Ir₄Co₅, film, in (110) orientation,, approx. thickness: 11 Å, orientation: {100} (parent cubic basis), substitution: Rh for outermost Co by DFT-r2SCAN (remark: doubtful) => vacuum work function 5.3 eV
rhombohedral BaTiO₃, substitutional Rb impurity at the Ba site (RbBa), 1/9 substitution by DFT-r2SCAN => calculated maximum gap around the Fermi energy 2.798 eV, calculated E_LUMO − E_HOMO 0.000 eV [lab value: BaTiO3 (P4mm): band gap 3.2 eV (undoped)]
Zr2SnSiTe2 in P-4m2, Ta substituting for Zr, 1 in 8 by PET-OMAD-S (machine-learned potential) => substitution energy E_sub 2.1 eV
Mn₄IrCoSi₂ in P4̄m2 by DFT-PBEsol => lattice constant a 4.001 Å, unit cell dimension c 5.659 Å
Ag5InSn in C2/c, neutral Sn-on-In antisite, 28-atom cell by DFT-HSE06 => density of states within about 0.4 eV of the Fermi energy 0.231 states/eV per atom
Cs₂MnSe₂ in Ibam by HSEsol (remark: not the ground state) => calculated maximum gap around the Fermi energy 2.579 eV, calculated E_LUMO − E_HOMO 2.579 eV, maximum spin magnetic moment on a single atom 4.528 μB
dolomite-type CaCoC₂O₆ by MVS => calculated E_LUMO − E_HOMO 0.894 eV
SnGeSi2O8 in P2, Bi substituting for Sn, 1 in 4 by DFT-r2SCAN => total spin magnetic moment of the cell 1 μB, maximum spin magnetic moment on a single atom 0.181 μB
Mn₂Fe₂Co₃Ni₉ in Pmm2 by r2SCAN+rVV10 => density of states within about 0.4 eV of the Fermi energy 0.555 states/eV per atom, degree of spin polarisation around E_F -42.60 %, maximum spin magnetic moment on a single atom 3.525 μB
V₃Cr₅ in Cmmm, neutral vanadium antisite on the Cr site (site 3 of 3), simulation box of 32 atoms by DFT-PBEsol => density of states within about 0.4 eV of the Fermi energy 0.794 states/eV per atom
Ca₂In₂Bi₃(1 1 0) surface in C2/m, slab thickness = 8.7 Å by optB88-vdW (remark: doubtful: it includes the strain energy of another functional's geometry) => E_surf 0.5 J m-2
MoNi₂Si₃ in R3m by DFT-r2SCAN => density of states within about 0.4 eV of the Fermi energy 0.453 states/eV per atom